Formula & System & Method & Remark & Binding energy offset of the magnesium 2p3/2 photoemission peak from the substrate's own peak [eV] & Mg 2p3/2 XPS shift due to initial-state effects, measured from the substrate's own peak [eV] & Mg 2p3/2 XPS shift due to final-state effects, measured from the substrate's own peak [eV] \\
\hline
bare MgO(100) & surface Mg atom (bonded to 5 O, and to F of the adsorbate; 0.2 Å above the adsorbate-free surface's top heavy atom; one of 2 alike) beside reacted NF3 (split into FN (on Mg and O) and 2 × F (on Mg)), coverage 0.71 per nm² & r²SCAN ΔSCF on r²SCAN+rVV10 geometries & its lab check passed, but had no case like this; other products may be lower & 0.56 & 0.27 & 0.29 \\